First-principles data

We ran r²SCAN on ThRuSi3 in I4mm and found that its Th-6d N(E_F) per eV per Th atom is 0.26, its Th-5f N(E_F) per eV per Th atom is 0.24, its Ru-4d N(E_F) per eV per Ru atom is 0.38 and its Si-3p N(E_F) per eV per Si atom is 0.17. We ran r²SCAN on Hf4Zn in I4/mmm and found that its Hf-5d N(E_F) per eV per Hf atom is 1.06 and its Zn-3d N(E_F) per eV per Zn atom is 0.017. We ran r2SCAN+rVV10 on orthorhombic Sr2InTeS5 in Cmc2_1 and found that its Sr-4d N(E_F) per eV per Sr atom is 0.012, its In-5s N(E_F) per eV per In atom is 0.002, its In-5p N(E_F) per eV per In atom is 0.004, its Te-5s N(E_F) per eV per Te atom is 0.005, its Te-5p N(E_F) per eV per Te atom is 0.21 and its S-3p N(E_F) per eV per S atom is 0.030. We ran r2SCAN+rVV10 on trigonal ordered W0.25Mo0.75Te0.5Se0.5S in P3m1 and found that its W-5d N(E_F) per eV per W atom is 0.031, its Mo-4d N(E_F) per eV per Mo atom is 0.089, its Te-5s N(E_F) per eV per Te atom is 0.00, its Te-5p N(E_F) per eV per Te atom is 0.19, its Se-4p N(E_F) per eV per Se atom is 0.00 and its S-3p N(E_F) per eV per S atom is 0.007. When rhombohedral LaB2C in R-3m is calculated with r²SCAN, the La-5d N(E_F) per eV per La atom is 0.34, the La-4f N(E_F) per eV per La atom is 0.12, the B-2p N(E_F) per eV per B atom is 0.19 and the C-2p N(E_F) per eV per C atom is 0.27. When Sr2AgAu4Zn3 in P-4m2 is calculated with r²SCAN, the Sr-4d N(E_F) per eV per Sr atom is 0.53, the Ag-4d N(E_F) per eV per Ag atom is 0.041, the Au-5d N(E_F) per eV per Au atom is 0.065 and the Zn-3d N(E_F) per eV per Zn atom is 0.006. When monoclinic Sc5Cu2 in C2/c is calculated with r²SCAN, the Sc-3d N(E_F) per eV per Sc atom is 0.88 and the Cu-3d N(E_F) per eV per Cu atom is 0.061. We ran r²SCAN on Zr4Fe3Al16 in P4/mmm and found that its Zr-4d N(E_F) per eV per Zr atom is 0.55, its Fe-3d N(E_F) per eV per Fe atom is 1.00 and its Al-3p N(E_F) per eV per Al atom is 0.14.